formula, space group, case, theory, substitutional energy [eV]
Ca3SiO, "Imma, #74", "carbon replacing silicon, 1 in every 6 substituted", r2SCAN meta-GGA, 3.3
MgCo4Ga3, R-3m, "In substituting for Ga (8-fold site), 1 in 12", MACE-MPA-0 (machine-learned potential), 1.3
V11Ru, "C2/m, #12", "manganese replacing vanadium (site 1 of 5), 1 in every 22 substituted", DFT (PBEsol), -0.6
beta-magnesium molybdate, "C2/m, #12", "antimony replacing molybdenum (site 2 of 2), 1 in every 4 substituted", DFT (PBEsol), 5.9